1. AlGaAg2O4 [Pmma, orthorhombic]: r2SCAN+D3(BJ)-ATM electron band mass 0.43 mₑ
2. Pb3Se2Te [C2/c]: HSE06 hybrid DFT calculated lowest direct bandgap 0.949 eV
3. full-Heusler SnCo2Mn, -1.5% strain applied along the [110] axis: SevenNet-l3i5 (machine-learned potential) minimum optical phonon frequency ω_min at the Γ point (imaginary modes negative) 118.5 1/cm
4. MoV2S6 [R-3], on the lattice of MoSn2S6: rVV10 minimum optical phonon frequency ω_min at the Γ point (imaginary modes negative) -104.0 1/cm
5. HfSn2PtS8 [C2/m], +3% biaxial strain in the (100) plane: HSE06 hybrid DFT (remark: without LO-TO splitting) highest-frequency Γ mode without LO–TO splitting 340 1/cm
6. black orthorhombic cesium lead iodide, -2.4% strain applied along the [100] axis: r2SCAN meta-GGA minimum optical phonon frequency ω_min at the Γ point (imaginary modes negative) 16.84 1/cm
7. NiAlSb [F-43m]: HSE06 hybrid DFT volume 17.1 Å^3/atom
8. MgBeSe2 [P-4m2, tetragonal]: TASK mh* (harmonic average over directions) 0.576 mₑ
9. AlLi2Ca3 [P4/mmm, tetragonal]: GGA-PBEsol minimum optical phonon frequency ω_min at the Γ point (imaginary modes negative) 78.02 1/cm
10. In2Ca3As4 [C2/m, monoclinic]: HSE06 hybrid DFT crystal density 4.248 g/cc, avg. NN distance rNN 2.725 Å, unit cell dimension a 14.23 Å, lattice constant b 4.225 Å, c 10.84 Å, conventional-cell β 128.8 °; vs experiment: In2Ca3As4 (orthorhombic): density = 4.69 g/cm³ (calculated from X-ray cell)
11. Na3TeF [Pm-3m, cubic], +3.6% strain along the [111] axis, no transverse cell relaxation: GGA-PBEsol static relative permittivity 12.1
12. Mo2WTaN4 [P-3m1, trigonal]: r2SCAN meta-GGA density of states N(E) averaged over approximately EF ± 0.2 eV 0.321 states/eV per atom
13. GaIn4YN6 [C2/m, monoclinic]: r2SCAN meta-GGA volume 12.5 Å^3/atom
14. AuAg3Se2 [R32, rhombohedral]: GGA-PBEsol B0 70 GPa
15. CaCo2Si2 [I4/mmm], +2% uniaxial strain along [110]: r2SCAN meta-GGA minimum optical phonon frequency ω_min at the Γ point (imaginary modes negative) 204.5 1/cm
16. Ba2Au [Fm-3m]: r2SCAN+SOC enthalpy of formation -0.54 eV/atom